Computed values

Within DFT-HSE06, In on the Zn site in orthorhombic K2ZnGe2O6 (C222_1) (substitution level 1/4) is found to have a calculated largest Eg near the Fermi energy of 4.097 eV and a calculated energy gap between occupied and unoccupied states of 0.000 eV.
Within DFT-HSE06, Sc on the Hf site (site 2 of 2) in tetragonal ordered Hf0.75Zr0.25O2 (I-42m) (substitution level 1/12) is found to have a calculated largest Eg near the Fermi energy of 6.060 eV and a calculated energy gap between occupied and unoccupied states of 0.000 eV.